First-principles data

Hf3Zn (P4/mmm, #123) by PET-OMat-S (machine-learned potential) -> G_VRH 54.37 GPa, Young's modulus (Voigt–Reuss–Hill average) 139.2 GPa, elastic stiffness c11 178.8 GPa, elastic stiffness c12 54.77 GPa, elastic stiffness c13 85.29 GPa, elastic stiffness c33 140.6 GPa
Ir2B3 (P6_3/mmc, #194) by mBEEF -> E_f -0.06 eV/atom
Ta2Nb2Pt (Cm, #8) by hybrid DFT (HSE06) -> electronic DOS in a window of about ±0.4 eV centered on the Fermi energy 0.636 states/eV per atom, G_VRH 77.11 GPa, Young's modulus (Voigt–Reuss–Hill average) 206.6 GPa, maximum zone-centre phonon frequency ω_max of the modelled cell 228.6 cm^-1, mixing energy relative to Nb4Pt and Ta4Pt in the C2/m structure -1.613 meV per atom, Poisson's ratio (Voigt–Reuss–Hill average) 0.339
TaRh2 (Cmcm), -3.6% biaxial strain in the (010) plane by DFT (r2SCAN) (remark: without LO-TO splitting) -> highest optical phonon frequency at Γ 251 cm^-1
AgCd2GaSe4 (I-42m, #121) by DFT-PBEsol -> volume per atom 26.2 A^3/atom
Mg3Rh3Ge (R-3m, #166) by hybrid DFT (HSE06) -> electronic DOS in a window of about ±0.2 eV centered on the Fermi energy 0.139 states/eV per atom
BaCuGe3 (I4mm) by HISS -> bulk modulus 65 GPa
ordered Sn0.25Si0.5Ge0.25 (Cm, #8) by DFT-PBEsol -> mixing energy relative to Si3Ge and Sn3Ge in the C2/m structure 60.18 meV per atom
VZrCN (R3m, #160) by DFT-PBEsol -> volume per atom 10.4 A^3/atom
Zr5Ru (Cmmm) by DFT (r2SCAN) -> volume per atom 21.3 A^3/atom
FeCo2Mg4 (I4/mmm), on the lattice of FeCo2Al4 by DFT (r2SCAN) (remark: doubtful; without LO-TO splitting) -> highest optical phonon frequency at Γ 471 cm^-1
HfTe (P-6m2), at 2 GPa by TM -> computed energy gap 0.00 eV
WC-type molybdenum monophosphide by OFR2 (remark: doubtful: it includes the strain energy of another functional's geometry) -> E_f -0.67 eV/atom
beryllium monoxide (Pm-3n, #223) by PET-OMat-S (machine-learned potential) (remark: without LO-TO splitting) -> highest optical phonon frequency at Γ 1002 cm^-1 [expt.: BeO (bromellite, P63mc): highest zone-centre phonon 1097 cm⁻¹ (Raman)]
La2HfZrGe2 (Immm, #71) by r2SCAN+D3(BJ)-ATM+SOC -> computed energy gap 0.00 eV
Ga3AlP3N (Pmm2, #25) by DFT (r2SCAN) -> mass per unit volume 4.072 g/cm3, average nearest-neighbour interatomic distance 2.166 Å, cell parameter a 3.655 Å, unit-cell edge length b 7.429 Å, c-axis lattice parameter 5.152 Å, average bond length from P to its 4 closest atoms 2.335 Å
TaNiCu (P-6m2) by DFT-PBEsol -> bulk modulus 217 GPa
MgTe (P3m1) by hybrid DFT (HSE06) -> computed direct band gap 3.299 eV [expt.: MgTe (zincblende, F-43m): band gap 3.4 eV (direct, low temperature)]
ordered AlP0.5Sb0.5 (P3m1, #156) by PBEsol on HSE06 bands+SOC -> orientation-averaged electron mobility at 300 K 1725 cm2/V·s, electron mobility (⊥ c, 300 K) 1914 cm2/V·s, electron mobility μe in the c direction at 300 K 1347 cm2/V·s, average electron mobility μe parallel to the strain plane at 300 K 1914 cm2/V·s, out-of-plane electron mobility at 300 K under in-plane strain 1347 cm2/V·s, orientation-averaged mobility of holes at 300 K 572.8 cm2/V·s
KZnP (P63/mmc) by PBEsol on HSE06 bands+SOC -> orientation-averaged electron mobility at 300 K 375.0 cm2/V·s, electron mobility (⊥ c, 300 K) 433.6 cm2/V·s, electron mobility μe in the c direction at 300 K 257.9 cm2/V·s, orientation-averaged mobility of holes at 300 K 59.67 cm2/V·s, hole mobility in the ab plane at 300 K 86.24 cm2/V·s, out-of-plane (c-axis) hole mobility at 300 K 6.522 cm2/V·s
Nb2TiAlC2 (P6_3mc, #186) by DFT-PBEsol -> electronic DOS in a window of about ±0.4 eV centered on the Fermi energy 0.318 states/eV per atom, G_VRH 142.6 GPa, Young's modulus (Voigt–Reuss–Hill average) 342.9 GPa, elastic stiffness c11 392.6 GPa, elastic stiffness c12 88.56 GPa, elastic stiffness c13 112.0 GPa
ZrSnS3Te (P3m1, #156) by hybrid DFT (HSE06) -> computed energy gap 0.00 eV
Ba2O2Te (C2/m, #12) by HISS (remark: without LO-TO splitting) -> highest optical phonon frequency at Γ 996 cm^-1
RbMgAsBr6 (P312) by DFT-PBEsol -> average electronic part of the relative permittivity 3.643, orientationally averaged refractive index in the long-wavelength limit 1.909, extraordinary minus ordinary refractive index -0.243